Calculated properties

Formula & Symmetry & System & Method & Remark & Result & lab value \\
\hline
TaBiO$_{5}$ & C2/c, #15 & same cell size and shape as VBiO$_{5}$ & PBEsol & - & frequency of the lowest Γ-point optical mode (negative values denote imaginary frequencies) -45.51 cm-1 & - \\
CaRh4P3 & P4/mmm & - & r²SCAN+SOC & - & theoretical VBM–CBM gap 0.0 eV & - \\
MgSiPSb & Cc, #9 & - & MACE-MPA-0+D3(BJ) (machine-learned potential) & - & bulk modulus K 70 GPa & - \\
CaGe$_{3}$S$_{4}$ & Pm, #6 & - & r²SCAN+rVV10 & doubtful: this method may have relaxed the cell to another structure than the given one & electron band mass 0.28 m0 & - \\
RhAl$_{3}$S$_{6}$ & R-3, #148 & - & PBEsol & doubtful & static dielectric constant ε$_{0}$ 17 & - \\
ordered Ga$_{0.2}$Al$_{0.8}$N & R3m, #160 & under 8 GPa & PBEsol & without LO-TO splitting & highest optical phonon frequency at Γ 873 cm-1 & - \\
Rb$_{2}$CsIrCl$_{6}$ & I4/m, #87 & - & HSE06 & - & volume per atom 33 A^3/atom & - \\
3R-MoSe2 & R3m & +1.2% biaxial strain in the (0001) plane & rev-vdW-DF2 & - & theoretical minimum direct band gap 1.373 eV & unstrained MoSe2 (P63/mmc): smallest direct gap 1.55 eV (single crystal, 300 K, A exciton transition energy, exciton binding not added, piezoreflectance) \\
Zr$_{2}$Al & Amm2, #38 & - & WC & - & theoretical VBM–CBM gap 0.0 eV & Zr2Al (phase not stated): band gap 0 eV (metallic, no gap) \\
Zr$_{2}$Nb$_{2}$CN & P3m1, #156 & same cell size and shape as Ta$_{2}$Nb$_{2}$CN & PBEsol & - & density of states within about 0.2 eV of the Fermi energy 0.595 states/eV per atom & - \\
Mn3Pb & P4mm & - & PBEsol & - & net magnetic moment μ 0.0 Bohr magnetons per atom & - \\
Y$_{2}$CuZnAs$_{2}$O$_{2}$ & P-4m2, #115 & - & r²SCAN+D3(BJ) & - & formation energy -2.0 eV per atom & - \\
MnCo$_{2}$Ga$_{3}$ & P4/mmm, #123 & (110) in-plane biaxial strain of -3.6% & HSE06 & doubtful: the cell isn't fully relaxed & net magnetic moment μ 0.9 Bohr magnetons per atom & - \\
ScVO2Br2 & Pmm2 & - & optB88-vdW & doubtful: it includes the strain energy of another functional's geometry & ΔE$_{mix}$ vs. Pmmn ScOBr and Pmmn VOBr 20.29 meV/atom & - \\
Zr6PtSb2 & P-62m & - & OFR2 & - & formation energy -0.8 eV per atom & - \\
CuBC$_{4}$N$_{4}$ & P-43m, #215 & +2.4% (111) biaxial strain, out-of-plane dimension fixed & r²SCAN & - & ΔE vs. the undeformed cell 7.568 meV/atom; average of the two in-plane principal stresses (tension taken as positive) 3.073 GPa & - \\
NiCoO$_{2}$ & R-3m, #166 & - & rigid-ion Morse (force field) & without LO-TO splitting & highest optical phonon frequency at Γ 815 cm-1 & - \\
RbIBr$_{2}$ & P6$_{3}$/mmc, #194 & - & r²SCAN & - & static dielectric constant ε$_{0}$ 5 & - \\
Rb$_{4}$I$_{3}$BrF$_{4}$ & Amm2, #38 & uniaxially strained by +0.5% along [001] & MACE-MPA-0+D3(BJ) (machine-learned potential) & - & ΔE vs. the undeformed cell 0.146 meV/atom; stress along the uniaxial loading direction (positive for tension) 0.310 GPa & - \\
Pd$_{6}$AgAu$_{3}$Sn$_{2}$ & Cm, #8 & - & r²SCAN & - & density of states within about 0.4 eV of the Fermi energy 0.300 states/eV per atom & - \\
L12 FePt3 & Pm-3m & +0.8% biaxial strain in the (001) plane & PET-OMat-S (machine-learned potential) & not the ground state & ΔE vs. the undeformed cell 1.371 meV/atom; average of the two in-plane principal stresses (tension taken as positive) 1.795 GPa & - \\
Li$_{2}$YLuS$_{4}$ & I-4m2, #119 & - & PBEsol & - & average ε$_{∞}$ 6.403; direction-averaged n(0) 2.530; refractive index difference n$_{e}$ − n$_{o}$ -0.061 & - \\
NaBeN & P6$_{3}$/mmc, #194 & - & AK13 & - & average ε$_{∞}$ 3.781; direction-averaged n(0) 1.944 & - \\
α-Pt$_{2}$Si & - & - & rev-vdW-DF2 & without LO-TO splitting & highest optical phonon frequency at Γ 334 cm-1 & - \\